Calculated properties

Compound, Symmetry, Case, Method, Modulus of rigidity [GPa], Young's modulus E [GPa]
HfRe2, P63/mmc, -, DFT-PBE, 75.2, 206
V5SnC3, Pmn21, -, DFT-PBE, 107, 271
ZrTc2, P63/mmc, -, DFT-r2SCAN, 34, 98
ErRh2Si, I41/amd, no spin, DFT-PBE, 49, 133
NbRu, P4/mmm, -, DFT-PBE, 55, 152
LuIrSe3, Pnma, -, DFT-r2SCAN, 52, 133
Rh2Sb, Pnma, -, DFT-r2SCAN, 54, 148
Gd7Pt6Bi7, R3, -, DFT-r2SCAN, 41, 107
CsRhBr3, Pm-3m, no spin, DFT-r2SCAN, 25, 63
MgGeO2(OH)2, Pm, -, r2SCAN+rVV10, 106, 257
CaZnSn, P63mc, -, DFT-r2SCAN, 41, 98
Li4UO5, I4/m, -, r2SCAN+U, 55.1, 136